Calculated properties

## tetragonal CeIrIn5 (P4/mmm), Ga_In (12-fold site), 1 in 20
PBEsol results
unit cell dimension a: 4.632 Å
unit-cell parameter c: 7.397 Å
average bond length at the dopant site (12 nearest neighbors): 3.203 Å
change in average atomic volume: -0.842 %

## trigonal RbCaVCl6 (P312)
PBEsol results
ΔEf: -1.83 eV atom⁻¹

## orthorhombic RbKPtTe2 (Imm2), (100) surface plane, 4.0 Å film
r2SCAN results
⟨dNN⟩: 2.827 Å
slab thickness between the outermost nuclei: 2.880 Å
minimum nearest-neighbour distance: 2.492 Å

## CaPS3 (R-3), sheet, 3 layers
HSE06+D3 results
theoretical band gap: 3.95 eV